First-principles data

L10 PtV (at the lattice parameters of PtMn) was studied in LAK (remark: doubtful: it relaxed to a cell whose proportions differ from the given one's by over 8%), where its DOS within ~0.4 eV of E_F equals 1.345 states/eV per atom. Within optB88-vdW, hexagonal ordered Hf₀.₅Zr₀.₅CuGa (#187) (-1% strain applied along the [0001] axis) is found to have a DOS within ~0.4 eV of E_F of 0.673 states/eV per atom.